| Formula | Symmetry | Method | Result |
|---|---|---|---|
| Pd9Zn2Sb | P4/mmm | r2SCAN | magnitude of e²qQ/h at the Sb site 15.9 MHz; highest-frequency Sb NQR line 4.77 MHz |
| Y2Pd6P3 | P-62m | r2SCAN | bandwidth of hyperbolic dispersion 0.00 eV; ⟨ε2^inter⟩ (800–2500 nm) 34 |
| Ca6HfS8 | Fm-3m | r2SCAN | volume 24 Å3/atom |
| Cs4UO5 | I4/m | r2SCAN | energy offset between the first and second valence bands 0.00 eV |